DFT results

HSE06 on r2SCAN geometries run on amorphous Ga-Zn oxide (Ga:Zn = 1:2), Zn atom (bonded to 4 O; 2.72 Å from the defect) at interstitial H (charge +1; as a hydroxyl; nearest metals Ga at 2.4 Å, Zn at 2.4 Å, Zn at 2.4 Å, Zn at 2.7 Å and Zn at 2.9 Å) (remark: such values missed their lab check; a learned potential made the glass; includes a lasting rearrangement of the glass) finished: ⁶⁷Zn quadrupole coupling C_Q (eQV_zz/h) = 31.4 MHz
PBEsol ΔSCF on r2SCAN+rVV10 geometries run on bare Mo(110), C atom (bonded to H and 2 C, and to 3 Mo of the surface) of intact adsorbed HfCp2Me2, coverage 0.89 per nm² (remark: its lab check passed, but had no case like this; partly dissociated, with a bond stretched by over 18%; at best metastable, as a reacted form is lower) finished: binding energy Eb of the carbon 1s level with respect to the Fermi energy after calibration to one experimental line = 285.01 eV
B2GP-PLYP-D3(BJ)//ωB97X-D3(BJ) run on gas-phase ion-pair formation e⁻ + ZrCp2Cl → ZrCp2⁺ + Cl⁻ + e⁻ (remark: not checked against measurements) finished: 0 K thermochemical threshold energy = 7.01 eV
r2SCAN+rVV10 run on bare Si(100), with buckled dimers (p(2×2)), Cl atom (bonded to Si of the surface; one of 3 alike) of reacted GaCl3 (split into Ga (on Si) and 3 × Cl (on Si)), coverage 0.85 per nm² (remark: other products may be lower) finished: Cl–Si bond length to the surface = 2.13 Å, perpendicular height above the outermost heavy atom of the adsorbate-free substrate = 1.7 Å
DFT (r2SCAN) run on zinc-blende GaAs, Ni interstitial, N↑ − N↓ equivalent to 1 μB at q = +1 and 0 μB at q = 0, higher-lying local minimum at q = 0 (remark: one charge would lose its carrier to a band; the carrier changes its orbital on the way; one vibration describes it poorly; from an extrapolated curve; such barriers missed their lab check, and real ones can be far lower) finished: classical hole capture barrier at charge 0 from the configuration coordinate diagram = 0.17 eV, Marcus barrier for valence-band hole capture by the 0 charge state = 0.15 eV
one-shot HSE06 on r2SCAN+rVV10 orbitals and geometries run on substrate-free ZrO₂ film 5 cation layers thick, cut parallel to the (111) plane of the monoclinic P21/c crystal, HF coverage of 4 per 49 Å² on each side (remark: this method missed its lab check; sensitive to the arrangement of H; the k-mesh can miss a band edge) finished: ionization energy from the bulk VBM averaged over both surfaces = 8.59 eV
r2SCAN-D4//ωB97X-D3(BJ) run on O⁻ + IO⁺ ion-pair channel of gas-phase IO₂ under electron impact (remark: not checked against measurements) finished: 0 K thermochemical threshold energy = 10.80 eV
transition-state theory on rev-vdW-DF2//r2SCAN+rVV10 run on Si0.5Ge0.5(100)-(2×1), with one F on each dimer atom, etch step (*Ge)(*GeF)(*Si)SiF + HF(g) → (*GeF)(*Si)SiF2 + *GeH (HF breaking the Si-Ge back bond), at the Si that starts bonded to F at 1.59, Si at 2.35, Ge at 2.39 and Ge at 2.47 Å, whose 2.39 Å bond breaks, 1.22 nm² cell (remark: r2SCAN+rVV10 missed its lab check on barriers; one random arrangement of the alloy) finished: common logarithm of the rate in s⁻¹ per empty site for crossing the barrier from the gas at 1 Torr and 25 °C = -12.9, common logarithm of the rate in s⁻¹ per empty site for crossing the barrier from the gas at 1 Torr and 250 °C = -6.1, common logarithm of the rate in s⁻¹ per empty site for crossing the barrier from the gas at 1 Torr and 600 °C = -2.3, log10 of the rate constant in s⁻¹ for reaction from the adsorbed state at 25 °C = -10.9, log10 of the rate constant in s⁻¹ for reaction from the adsorbed state at 250 °C = -0.9, log10 of the rate constant in s⁻¹ for reaction from the adsorbed state at 600 °C = 4.5
r2SCAN+rVV10 run on amorphous-phase Si₂N₂O, one Ne atom, energetically preferred site in one glass model, centered 2.56 Å from the nearest atom of the unperturbed network, closest approach Ne–O at 2.62 Å, guest at rest (remark: a learned potential made the glass) finished: highest harmonic normal-mode frequency of the gas species with the glass network fixed = 170 cm^-1, 2nd highest harmonic frequency of the guest (host atoms fixed) = 130 cm^-1, rigid-host harmonic frequency ω of guest mode 3 (in descending order of frequency) = 100 cm^-1
HSE06+rVV10 on r2SCAN+rVV10 geometries run on one W atom on unsupported 1H-MoS₂ monolayer at 6% biaxial tensile strain with a closest pair of S vacancies split between the two faces (remark: not checked against measurements) finished: through-plane migration barrier across the sheet from the landing site = 1.26 eV
DFT (r2SCAN) run on wurtzite GaN, Rh interstitial, net magnetization 2 μB (q = +1), 1 μB (q = 0) (remark: such energies were too low in their lab check) finished: vertical photoionization energy for electron emission from charge state 0 = 1.74 eV, photon energy of vertical emission on hole capture at charge 0, if radiative = 0.62 eV
DFT (r2SCAN) run on Mo-for-Si substitution at the (110) twin interface in MnP-type NiSi, most stable solute configuration, Γ = 1/0.68 atoms/nm² finished: shortest Mo-Si distance from the solute = 2.38 Å, shortest Mo-Ni distance from the solute = 2.46 Å, QTAIM charge of the Mo solute = 0.59 e, magnetic moment of the Mo solute (Hirshfeld) = 0.00 Bohr magnetons, Voronoi cell volume of the Mo solute = 13.0 Å^3
rev-vdW-DF2 run on Al(CH3CH(CH2)CH3)2Br adsorbed on Al-terminated γ-TiAl(110) (remark: this method missed its lab check; some starts fell apart, so it may be short-lived) finished: Ead (negative = bound) = -1.54 eV, formation energy w.r.t. Al(s) + HBr(g) + CH₄(g) + H₂(g) = 2.46 eV
r2SCAN+rVV10 on rescaled rev-vdW-DF2 geometries run on one Ni dopant at a first-layer Rh lattice site of the Rh(111) slab (remark: the same calculation in rev-vdW-DF2 missed its lab check on pure metals; the slab may have a lower magnetic state) finished: formation energy of substitutional Ni with respect to elemental solid Rh and ferromagnetic bulk Ni = 0.18 eV, E_seg (vs. equivalent site 4.3 Å deep, negative when this site is preferred) = -0.18 eV
DFT (r2SCAN) run on amorphous indium gallium zinc oxide with an atomic ratio of In:Ga:Zn = 2:1:1, O atom (bonded to 1 In, 2 Ga and 1 Zn; 2.65 Å from the defect) at interstitial H (charge -1; as H on metal; nearest metals Zn at 1.6 Å, In at 2.1 Å, Ga at 2.7 Å, Zn at 2.8 Å and In at 3.2 Å) (remark: not checked against measurements; a learned potential made the glass; usually not the lowest form at this charge; without the cell's charged background, about 0.2 eV higher per unit of positive charge; with the core hole its sign may differ) finished: initial-state O 1s core-level binding energy shift relative to the O average in the defect-free film = -0.12 eV, O 1s binding energy shift without final-state effects, relative to the same atom in the absence of the defect = 0.01 eV
transition-state theory on r2SCAN+rVV10 run on amorphous LaAlO3, reaction La-O + H2O → La-OH + H-O of one molecule with one La-O bond, at one 2.5 Å bond picked as typical, with the attacked La bonded to 8 O, and the leaving O to 1 Al and 3 La at angles of 92°, 98° and 104° to the bond (remark: not checked against measurements; a learned potential made the glass; other bonds change too; may be several orders of magnitude too high; the search is unsure in glasses with a metal; rough, as the saddle's unstable mode wasn't resolved; the attacked bond doesn't fully break; a higher saddle may lie on the way; no tunnelling or back reaction) finished: log10 of the rate in s⁻¹, normalized per bond, at the equilibrium gas loading for 1 bar and 25 °C = -2.3
r2SCAN on HSE06 geometries run on 4H-SiC in P6₃mc, no. 186, complex formed by a C vacancy defect and an O-on-C substitution, 4H polytype, charge -1, spin 1/2, on the hexagonal site of C and the quasi-cubic site of C, about Cs symmetry, nucleus: Si with 2 C at 2.19 to 2.20 Å and 3 Si at 2.30 to 2.42 Å, with the most spin (remark: the isotropic part lacks core polarization) finished: Si-29 contact hyperfine constant = -736 MHz, ²⁹Si dipolar hyperfine coupling T (A∥ = a_iso + 2T) = -8.85 MHz
r2SCAN+rVV10//rev-vdW-DF2 run on Si₃H₈* on Si-terminated C54-TiSi₂(111) precovered by Cl* at 10.3 nm⁻², cell cross-section 1.36 nm^2 (remark: the same calculation in rev-vdW-DF2 missed its lab check on clean surfaces; the surface itself rearranges; the layer rearranges into a lower form than its reference; an adsorbed state may be short-lived; it may split as it lands; the layer has a lower arrangement that the search missed; may include a further rebuilding of the surface; it binds differently on the clean surface) finished: adsorption energy penalty vs. the clean surface (positive = weaker binding) = 0.48 eV
optB88-vdW//r2SCAN+rVV10 run on a-SiO₂ with an OH site density of 4.1 sites/nm², reaction O-[C5H13O2Si]* + HfCp2Me2 → O-Hf(C5H5)2Me* + [C5H13O2Si]Me (HfCp2Me2 = bis(cyclopentadienyl)dimethylhafnium) at a full inhibitor layer of trimethoxy(propyl)silane (bound by Si(nPr)(OMe)3 + H* → SiC5H13O2* + CH4O; 2.8 per nm²), less one molecule per cell,, simulation cell cross-section 1.45 nm² (remark: not checked against measurements; one patch of a glass that a learned potential made; the slab has a lower form) finished: ΔEr for forming the adsorbed products from the non-interacting reactants = -0.65 eV, reaction energy from the separated reactants to the separated products = -0.41 eV
hybrid DFT (HSE06) run on B-Ta₂O₅, Cu-on-Ta substitution (remark: the carriers may be the host's own; a charge may not be stable; this method missed its lab check) finished: q_max (stable charge states) = 4 e
PBE0-D3(BJ)//ωB97X-D3(BJ) run on gas-phase dissociative electron attachment e⁻ + tBuNHNH2 → NHtBu + NH2⁻, parent molecule: tert-butylhydrazine (remark: not checked against measurements) finished: 0 K thermochemical threshold energy = 2.09 eV
DFT (r2SCAN) run on amorphous InGaZnO4, O atom (bonded to 1 In, 1 Ga and 2 Zn; 2.53 Å from the defect) at interstitial H (charge -1; as H on metal; nearest metals Zn at 1.7 Å, In at 1.9 Å, Zn at 2.4 Å, In at 3.1 Å and Ga at 3.5 Å) (remark: such values missed their lab check; a learned potential made the glass; usually not the lowest form at this charge) finished: ¹⁷O C_Q = 2.98 MHz, ηQ = 0.54
HSE06-D3(BJ)//r2SCAN+rVV10 run on clean Cu₂O(111) surface, reaction Cu(OCH3)* + H* (on O) → Cu vacancy holding 1 H + Cu(OCH3)(g) at a top Cu atom (originally bonded to 1 O), 1.24 nm^2 surface supercell (remark: not checked against measurements; its electronic state is in doubt) finished: etch product desorption energy = 3.35 eV
one-shot HSE06 on r2SCAN+rVV10 orbitals and geometries run on freestanding HfO₂ membrane with (100) faces and 6 cation layers, derived from the antipolar orthorhombic Pbca polymorph, indexed in a 10.0 × 5.2 × 5.0 Å basis, double-sided replacement of oxygen with NH, 2 per side per 26 Å² cell (remark: not checked against measurements; sensitive to the arrangement of H; the k-mesh can miss a band edge) finished: depth of the bulk conduction band minimum below the mean vacuum level of the two faces = 0.92 eV
rev-vdW-DF2 run on WO(C₂H₅)Cl₃/W(110) (remark: some starts fell apart, so it may be short-lived) finished: shortest adsorbate-surface W-W bond length = 2.57 Å, closest C(ads)–W(surf) contact = 2.54 Å, closest H(ads)–W(surf) contact = 1.96 Å, closest Cl(ads)–W(surf) contact = 2.55 Å, closest O(ads)–W(surf) contact = 2.09 Å, adsorbate W–C bond length = 2.14 Å
RPBE//rev-vdW-DF2 run on CH₃CH(C)NCHCNC/Ni(111) (remark: the same calculation in rev-vdW-DF2 missed its lab check) finished: formation energy relative to CH₄(g), NH₃(g) and H₂(g) = 11.01 eV
HSE06//r2SCAN+rVV10 run on O/diamond(100), coverage 7.9 O nm⁻², adsorbed on the clean 2×1 reconstruction with symmetric dimers, reaction O(g) → O(surface), 1.01 nm^2 surface supercell (remark: r2SCAN+rVV10 missed its lab check on metals; a rebuilt layer, which a real surface needn't reach; r2SCAN+rVV10's magnetism here may be an artefact) finished: ΔEr averaged over coverage from 0 to this value = -5.45 eV
r2SCAN+rVV10 run on methyl-terminated OSG (SiCOH) with Me/Si ≈ 0.67 (Si₂₇C₁₈O₄₅H₅₄ cell), reaction Si-O + NH3 → Si-NH2 + H-O of one molecule with one Si-O bond, one site chosen for a low-lying TS, d(Si–O) = 1.63 Å, ∠Si–O–Si = 126°, 4 O on the attacked Si, 2 Si on the leaving O (remark: not checked against measurements; the glass is a bond-switching model) finished: insertion energy of the intact molecule from the gas phase to a site beside the bond in the empty glass = -0.41 eV
PBE0-D3(BJ)//ωB97X-D3(BJ) run on the gas-phase ion-pair formation e⁻ + FeCp(SiH3)(CO) → FeCp(CO)⁺ + SiH3⁻ + e⁻ (remark: not checked against measurements; a ground state's spin is unsure) finished: 0 K thermochemical threshold energy = 7.65 eV
hybrid DFT (HSE06) run on a Si dangling bond (backed by two Si and one O) with Sb in place of the Si near the interface of HfO2 on Si(001), 0.5 Å into the Si from interface 1, the upper (001) face of Si against HfO2 (remark: one site in one model; shallow levels aren't counted) finished: stable charge state throughout the Si band gap = 0.00 e
ωB97M-V//ωB97X-D3(BJ) run on gas-phase ion-pair formation e⁻ + ScHEt2 → ScHEt⁺ + C2H5⁻ + e⁻ (remark: not checked against measurements) finished: 0 K thermochemical threshold energy = 8.97 eV
r2SCAN+rVV10 with HSE06 band edges run on h-BN in P6₃/mmc, no. 194, H-on-N substitution, dopant-favourable growth limit, (Δμ_H, Δμ_N) = (-0.71, -2.81) eV with respect to the elements (remark: an unsure finite-size correction; not checked against measurements) finished: defect formation energy at the valence band maximum (q = -2) = 15.72 eV